First-principles data

compound  symmetry  case  functional  remark  result
tetragonal Nb3Zn2  I4/mmm  -  DFT-HSE06  doubtful: it includes the strain energy of another functional's geometry  formation energy 0.0 eV per atom
tetragonal AgAlSiTe4  I-4  -  PET-OMAD-S (machine-learned potential)  -  elastic constant C44 26.90 GPa; Poisson's ratio (Hill average) 0.252; longitudinal speed of sound in a polycrystal 3.281 km/s; transverse speed of sound in a polycrystal 1.888 km/s; elastic Debye temperature 201.9 K
C20H18  C2  -  B1WC  -  computed smallest direct gap 4.244 eV
monoclinic ZrMo2SnS8  P2/m  at 4 GPa  r2SCAN+rVV10  -  density of states within about 0.4 eV of the Fermi level 0.294 states/eV per atom
orthorhombic Cs3RbOI2  Immm  (001) plane strained biaxially by -1%  DFT-HSE06  -  volume 46 Å³ per atom
orthorhombic Ag2MgSnS4  Ama2  -  SevenNet-l3i5 (machine-learned potential)  -  lowest optical phonon at the zone centre (negative if imaginary) 23.23 cm⁻¹
rhombohedral HgZn3S4  R3m  -  DFT-PBEsol  -  elastic constant C13 48.28 GPa; elastic constant C33 135.9 GPa; elastic constant C44 24.67 GPa; Poisson's ratio (Hill average) 0.330; longitudinal speed of sound in a polycrystal 4.556 km/s; transverse speed of sound in a polycrystal 2.295 km/s
monoclinic InAl2BAs4  Cm  -  LAK  doubtful: it includes the strain energy of another functional's geometry  formation energy -0.2 eV per atom
orthorhombic CrCo2  Pnma  using the CrRh2 cell parameters  DFT-PBEsol  doubtful  spin polarisation near the Fermi level -33.96 %; largest spin moment on one atom 1.881 μB; Poisson's ratio (Hill average) -0.438; longitudinal speed of sound in a polycrystal 3.812 km/s; transverse speed of sound in a polycrystal 3.079 km/s; elastic Debye temperature 415.6 K
orthorhombic MgSn2HgSe4  Imma  Imma ordering, 62% unlike pairs  rMS-RPBEl  -  computed band gap 0.0 eV
monoclinic AlScGe2O7  C2  -  DFT-PBEsol  -  formation energy -2.5 eV per atom
rhombohedral NaFeO3  R-3  -  HSE12  -  computed smallest direct gap 2.864 eV; largest spin moment on one atom 2.982 μB
tetragonal InAlSe2  I-42d  at 1 GPa  PBEsol0  -  computed band gap 2.4 eV
orthorhombic Pd2CuAuZn  Cmcm  -  DFT-PBEsol  -  computed band gap 0.0 eV
monoclinic Ca2SiSe4  P2_1/m  using the Ca2SiS4 cell parameters  DFT-PBEsol  -  computed smallest direct gap 1.456 eV
tetragonal HfSiSe  P4/nmm  -  DFT-r2SCAN  without LO-TO splitting  highest zone-center phonon 339 cm⁻¹
Sc2Co2Al  Immm  -  DFT-HSE06  -  volume 16 Å³ per atom
tetragonal Co5Al4Ge  P4/mmm  -  DFT-HSE06  -  density of states within about 0.2 eV of the Fermi level 0.221 states/eV per atom; spin polarisation near the Fermi level 12.47 %; largest spin moment on one atom 0.985 μB
BaNbO3  Pm-3m  at 12 GPa  PET-OMat-S (machine-learned potential)  -  longitudinal speed of sound in a polycrystal 7.090 km/s; transverse speed of sound in a polycrystal 3.783 km/s; elastic Debye temperature 529.5 K
orthorhombic Ag5Pd3Al  Imm2  (010) plane strained biaxially by -1.2%  optB88-vdW  -  density of states within about 0.2 eV of the Fermi level 0.275 states/eV per atom
tetragonal MnAl2  P4/mmm  moments aligned in the same direction  AM05+SOC  doubtful  magnetic moment 0.3 μB per atom
tetragonal Rb2FeF5  P4/mmm  +3% uniaxial strain parallel to [001]  TASK  -  magnetic moment 0.0 μB per atom
rhombohedral MgIn2SiO6  R-3  -  DFT-r2SCAN  -  hole mass (harmonic mean over directions) 2.091 m_e; shear modulus (Hill average) 99.36 GPa; Young's modulus (Hill average) 247.7 GPa; elastic constant C11 345.7 GPa; elastic constant C12 129.3 GPa
trigonal Cd6SSe4Te  P3m1  -  Stillinger-Weber (force field)  -  elastic constant C44 27.55 GPa; Poisson's ratio (Hill average) 0.262; longitudinal speed of sound in a polycrystal 4.007 km/s; transverse speed of sound in a polycrystal 2.275 km/s; elastic Debye temperature 247.6 K